single Ti-for-Si substitution 1.9 Å under the mixed Co–Si termination of CoSi2(110) | BEEF-vdW on rescaled rev-vdW-DF2 geometries (remark: the same calculation in rev-vdW-DF2 missed its lab check on pure metals) | substitutional energy of Ti at the Si site (μ_Ti and μ_Si from the pure solids): -0.33 eV | segregation energy ΔE_seg referenced to a like site 3.8 Å beneath the surface (negative values favour this site): -0.08 eV
O_Ti defect at a depth of 4.6 Å in Si/Ti-terminated C54-TiSi2(131), oxygen atom shifts off its nominal site on relaxing, crystal axes a < b < c | RPBE on rescaled rev-vdW-DF2 geometries (remark: the same calculation in rev-vdW-DF2 missed its lab check on pure metals) | O-for-Ti substitutional energy with μ(O) = E(H2O, gas) − E(H2, gas) and μ(Ti) = E(solid Ti) per atom: 3.71 eV
iodine incorporated substitutionally at one site in the highest atomic plane of the stepped iridium (211) surface, relaxed I position: off-site | RPBE on rescaled rev-vdW-DF2 geometries (remark: the same calculation in rev-vdW-DF2 missed its lab check on pure metals; metastable, as the impurity lies lower away from the site) | energy to replace one iridium atom with iodine, referred to gaseous HI less half a molecule of H2 and to solid iridium: -1.13 eV | segregation energy ΔE_seg referenced to a like site 4.6 Å beneath the surface (negative values favour this site): -6.20 eV
single Ru-for-Ir substitution 2.3 Å under the mixed Al–Ir termination of IrAl(110) | RPBE on rescaled rev-vdW-DF2 geometries (remark: the same calculation in rev-vdW-DF2 missed its lab check on pure metals) | substitutional energy of Ru at the Ir site (μ_Ru and μ_Ir from the pure solids): 0.35 eV | segregation energy ΔE_seg referenced to a like site 4.4 Å beneath the surface (negative values favour this site): 0.19 eV
substitutional Zn at the Ni site 3.8 Å below the Si-terminated NiSi2(111) surface | rev-vdW-DF2 (remark: this method missed its lab check on pure metals) | incorporation energy of Zn in place of Ni with respect to crystalline Zn and ferromagnetic crystalline Ni: 2.94 eV
Ge substituting for one Al atom at a depth of 2.1 Å in Al/Ru-terminated RuAl(110) | rev-vdW-DF2 (remark: this method missed its lab check on pure metals) | substitutional energy of Ge at the Al site (μ_Ge and μ_Al from the pure solids): 0.52 eV | segregation energy ΔE_seg referenced to a like site 4.2 Å beneath the surface (negative values favour this site): 0.02 eV
substitutional Ag at a lattice site 1.9 Å below the ferromagnetic Co(0001) surface | BEEF-vdW on rescaled rev-vdW-DF2 geometries (remark: the same calculation in rev-vdW-DF2 missed its lab check on pure metals) | incorporation energy of Ag in place of Co with respect to crystalline Ag and ferromagnetic crystalline Co: 1.83 eV | segregation energy ΔE_seg referenced to a like site 4.0 Å beneath the surface (negative values favour this site): 0.14 eV
Na substituting for W in amorphous W2N, arithmetic mean over sites | PBEsol on r2SCAN geometries (remark: not checked against measurements; a learned potential made the glass) | substitutional defect formation energy (bulk Na and bulk W reservoirs): 2.62 eV
Zn substituting for one Co atom at a depth of 0.9 Å in Co/Si-terminated CoSi(100), relaxed Zn position: off-site | RPBE on rescaled rev-vdW-DF2 geometries (remark: the same calculation in rev-vdW-DF2 missed its lab check on pure metals; the clean slab may be magnetic) | incorporation energy of Zn in place of Co with respect to crystalline Zn and ferromagnetic crystalline Co: 0.92 eV
single Mg_Si defect 1.9 Å beneath the Si-terminated NbSi2(10-12) surface | RPBE on rescaled rev-vdW-DF2 geometries (remark: the same calculation in rev-vdW-DF2 missed its lab check on pure metals) | substitutional energy of Mg at the Si site (μ_Mg and μ_Si from the pure solids): 2.01 eV | segregation energy ΔE_seg referenced to a like site 4.1 Å beneath the surface (negative values favour this site): 0.39 eV
Mg in place of one W atom 3.1 Å below the W(100) surface | RPBE on rescaled rev-vdW-DF2 geometries (remark: the same calculation in rev-vdW-DF2 missed its lab check on pure metals) | substitutional energy of Mg at the W site (μ_Mg and μ_W from the pure solids): 1.22 eV | segregation energy ΔE_seg referenced to a like site 4.6 Å beneath the surface (negative values favour this site): -0.44 eV
substitutional Cl at the Mo site 1.5 Å below the Si-terminated Mo3Si(110) surface, relaxed Cl position: off-site | BEEF-vdW on rescaled rev-vdW-DF2 geometries (remark: the same calculation in rev-vdW-DF2 missed its lab check on pure metals; metastable, as the impurity lies lower away from the site) | energy to replace one molybdenum atom with chlorine, referred to gaseous HCl less half a molecule of H2 and to solid molybdenum: 2.34 eV | segregation energy ΔE_seg referenced to a like site 4.1 Å beneath the surface (negative values favour this site): -2.24 eV
Ag on Ta's site in amorphous Ta50C25N25, mean over sites | r2SCAN (remark: not checked against measurements; a learned potential made the glass) | substitutional defect formation energy (bulk Ag and bulk Ta reservoirs): 2.87 eV
Mo in place of one Rh atom 4.3 Å below the Rh(111) surface | rev-vdW-DF2 (remark: this method missed its lab check on pure metals) | substitutional energy of Mo at the Rh site (μ_Mo and μ_Rh from the pure solids): -1.02 eV
Sn in place of one Ru atom 2.2 Å below the Ru/Si-terminated CsCl-type RuSi(110) surface | rev-vdW-DF2 (remark: this method missed its lab check on pure metals; metastable, as a structure with a displaced host atom lies over 1 eV lower) | substitutional energy of Sn at the Ru site (reference states: crystalline α-Sn and Ru): 3.72 eV | segregation energy ΔE_seg referenced to a like site 4.2 Å beneath the surface (negative values favour this site): -1.05 eV
Zn in place of one Mo atom 0.7 Å below the stepped Mo(321) surface | RPBE on rescaled rev-vdW-DF2 geometries (remark: the same calculation in rev-vdW-DF2 missed its lab check on pure metals) | substitutional energy of Zn at the Mo site (μ_Zn and μ_Mo from the pure solids): -0.43 eV | segregation energy ΔE_seg referenced to a like site 4.0 Å beneath the surface (negative values favour this site): -1.00 eV
substitutional Sb at the Ta site 1.2 Å below the Si-terminated TaSi2(10-12) surface, relaxed Sb position: off-site | BEEF-vdW on rescaled rev-vdW-DF2 geometries (remark: the same calculation in rev-vdW-DF2 missed its lab check on pure metals) | ΔE_sub (Sb from SbH3(g) − 3/2 H2(g), Ta to Ta(s)): 0.46 eV
substitutional Mo atom in the top layer of Pd(100) | r2SCAN+rVV10 on rescaled rev-vdW-DF2 geometries (remark: the same calculation in rev-vdW-DF2 missed its lab check on pure metals) | substitutional energy of Mo at the Pd site (μ_Mo and μ_Pd from the pure solids): -0.25 eV | segregation energy ΔE_seg referenced to a like site 3.9 Å beneath the surface (negative values favour this site): 1.03 eV
single germanium solute atom on a substitutional site 2.4 Å below the (111) surface of aluminum | RPBE on rescaled rev-vdW-DF2 geometries (remark: the same calculation in rev-vdW-DF2 missed its lab check on pure metals) | substitutional energy of Ge at the Al site (μ_Ge and μ_Al from the pure solids): 0.39 eV | segregation energy ΔE_seg referenced to a like site 4.7 Å beneath the surface (negative values favour this site): -0.05 eV
Sn substituting for one Ni atom at a depth of 3.3 Å in Ni/Si-terminated NiSi(010), lattice parameters b < a < c | r2SCAN+rVV10 on rescaled rev-vdW-DF2 geometries (remark: the same calculation in rev-vdW-DF2 missed its lab check on pure metals; metastable, as a structure with a displaced host atom lies over 1 eV lower) | substitution energy (Sn taken from solid α-Sn, Ni returned to ferromagnetic solid Ni): 4.03 eV | segregation energy ΔE_seg referenced to a like site 5.0 Å beneath the surface (negative values favour this site): -0.18 eV
single Mo_Si defect 1.5 Å beneath the Si-terminated IrSi(011) surface, lattice parameters b < a < c | r2SCAN+rVV10 on rescaled rev-vdW-DF2 geometries (remark: the same calculation in rev-vdW-DF2 missed its lab check on pure metals; a whole plane shifted sideways, so it may depend on the slab's size) | substitutional energy of Mo at the Si site (μ_Mo and μ_Si from the pure solids): 2.24 eV
substitutional P at a top-layer Al site of the Al-terminated γ-TiAl(110) surface, indexing convention: 4 atoms per unit cell | rev-vdW-DF2 (remark: this method missed its lab check on pure metals) | ΔE_sub (P from PH3(g) − 3/2 H2(g), Al to Al(s)): -1.52 eV | segregation energy ΔE_seg referenced to a like site 5.5 Å beneath the surface (negative values favour this site): -0.69 eV
Ta in place of one Si atom 0.6 Å below the Si-terminated hexagonal MoSi2(10-11) surface | rev-vdW-DF2 (remark: this method missed its lab check on pure metals) | substitutional energy of Ta at the Si site (μ_Ta and μ_Si from the pure solids): 1.08 eV | segregation energy ΔE_seg referenced to a like site 4.5 Å beneath the surface (negative values favour this site): -0.61 eV
Ag in place of one Co atom 0.2 Å below the Al/Co-terminated CoAl(110) surface | rev-vdW-DF2 (remark: this method missed its lab check on pure metals) | incorporation energy of Ag in place of Co with respect to crystalline Ag and ferromagnetic crystalline Co: 0.04 eV | segregation energy ΔE_seg referenced to a like site 4.1 Å beneath the surface (negative values favour this site): -1.91 eV
Si-terminated MnP-type RhSi(011) with Ru substituted for one Rh atom 3.3 Å below the surface, lattice parameters b < a < c | BEEF-vdW on rescaled rev-vdW-DF2 geometries (remark: the same calculation in rev-vdW-DF2 missed its lab check on pure metals) | substitutional energy of Ru at the Rh site (μ_Ru and μ_Rh from the pure solids): 0.53 eV
single In-for-Ni substitution 0.2 Å under the mixed Al–Ni termination of NiAl(110), relaxed In position: off-site | rev-vdW-DF2 (remark: this method missed its lab check on pure metals) | ΔE for host + InH3(g) → host with In replacing one Ni + 3/2 H2(g) + Ni(s, ferromagnetic): -1.79 eV | segregation energy ΔE_seg referenced to a like site 4.2 Å beneath the surface (negative values favour this site): -2.94 eV
Ni-terminated δ-Ni2Si(100) with Ge substituted for one Si atom 0.6 Å below the surface, lattice parameters b < a < c | BEEF-vdW on rescaled rev-vdW-DF2 geometries (remark: the same calculation in rev-vdW-DF2 missed its lab check on pure metals; the clean slab may be magnetic) | substitutional energy of Ge at the Si site (μ_Ge and μ_Si from the pure solids): 0.21 eV
F in place of one Ti atom 0.8 Å below the Si/Ti-terminated TiSi(210) surface, axes b < c < a, F relaxes off the site | RPBE on rescaled rev-vdW-DF2 geometries (remark: the same calculation in rev-vdW-DF2 missed its lab check on pure metals; metastable, as the impurity lies lower away from the site) | energy to replace one titanium atom with fluorine, referred to gaseous HF less half a molecule of H2 and to solid titanium: 2.42 eV | segregation energy ΔE_seg referenced to a like site 5.1 Å beneath the surface (negative values favour this site): -1.83 eV
Mo in place of one Al atom in the top plane of the Al-terminated θ-CuAl2(001) surface, Mo relaxes off the site | RPBE on rescaled rev-vdW-DF2 geometries (remark: the same calculation in rev-vdW-DF2 missed its lab check on pure metals; run without spin, though it may be magnetic) | substitutional energy of Mo at the Al site (μ_Mo and μ_Al from the pure solids): 1.13 eV | segregation energy ΔE_seg referenced to a like site 4.7 Å beneath the surface (negative values favour this site): 0.45 eV
Ga in place of one Ru atom 0.7 Å below the Ru(10-10) surface | BEEF-vdW on rescaled rev-vdW-DF2 geometries (remark: the same calculation in rev-vdW-DF2 missed its lab check on pure metals) | ΔE_sub (Ga from GaH3(g) − 3/2 H2(g), Ru to Ru(s)): -2.57 eV | segregation energy ΔE_seg referenced to a like site 4.6 Å beneath the surface (negative values favour this site): -1.16 eV
C in place of one Nb atom 4.6 Å below the Nb(110) surface, C relaxes off the site | RPBE on rescaled rev-vdW-DF2 geometries (remark: the same calculation in rev-vdW-DF2 missed its lab check on pure metals) | substitution energy E_subst with CH4 gas minus 2 H2 as the C source and solid Nb as the Nb sink: 3.22 eV
single fluorine solute atom on a substitutional site 2.5 Å below the (110) surface of copper | RPBE on rescaled rev-vdW-DF2 geometries (remark: the same calculation in rev-vdW-DF2 missed its lab check on pure metals) | energy to replace one copper atom with fluorine, referred to gaseous HF less half a molecule of H2 and to solid copper: 2.00 eV | segregation energy ΔE_seg referenced to a like site 3.7 Å beneath the surface (negative values favour this site): -0.08 eV